Simulation summary

## Ca3CuGa2P3S [#160]
r2SCAN results
shear elastic modulus: 52 GPa
Young's modulus E: 125 GPa

## BaAs2N4 [#97]
HSE06 results
calculated smallest valence-to-conduction band separation at the same k-point: 4.01 eV
calculated E_gap with SO coupling: 4.01 eV
calculated density: 4.76 g/cc
decomposition energy ΔEd (compound minus competing phases): 483 meV per atom

## PrGeBO5 [#144]
r2SCAN results
bulk elastic modulus: 148 GPa

## (101)-oriented CoFeN2 surface [#115]
r2SCAN results
surface energy σ: 1.28 J/m2

## LiMg4SbTe3 [R3m], (11-20) surface
r2SCAN+rVV10 results
surface energy σ: 0.48 J/m2

## Li3LaN2 [#206]
r2SCAN results
atomic volume: 13.2 Å³ per atom

## Hf2N2Te [Immm]
HSEsol results
calculated bandgap energy: 1.44 eV

## Sc39N34 [#164]
r2SCAN results
γ (most stable face and termination): 1.06 J/m2
work function Φ for the most stable facet and termination: 4.79 eV

## Li2AlF5 [#63], Mg(Li) defect
the study of a defect in HSE06 (with r2SCAN's lattice and size correction) results
dopant donor level below the CBM (HSE06): 1.47 eV
acceptor transition level of the defect above the valence band maximum (HSE06): 8.56 eV
depth of the deepest CTL from the closest band edge (HSE06 hybrid functional): 1.47 eV

## GaAl2N3 [Imm2]
r2SCAN results
shear elastic modulus: 125 GPa
Young's modulus E: 312 GPa

## (201)-oriented YNi4Si surface [#65], spin-unpolarized
r2SCAN results
E_vac − EF: 4.21 eV

## (0001)-oriented FeAlO3 surface [#148], slab: large
the study of adsorption in HSE06 (starting from r2SCAN's structures) results
ΔE_ads(OH) at the HSE06 level: 1.33 eV

## CaTe3 [#12]
r2SCAN+rVV10 results
atomic volume: 34.6 Å³ per atom

## HgAl2F6 [#227]
HSE06 results
calculated smallest valence-to-conduction band separation at the same k-point: 5.27 eV

## In3P3Se4S8 [#5]
HSE06+D3 results
atomic volume: 24.2 Å³ per atom

## Ti2Nb4Cd4Al2C3 [#164]
r2SCAN+rVV10 results
calculated density: 7.09 g/cc
decomposition energy ΔEd (compound minus competing phases): 27 meV per atom
cohesive energy of the solid: 5.36 eV atom⁻¹
density of states at the Fermi level: 0.41 per eV per atom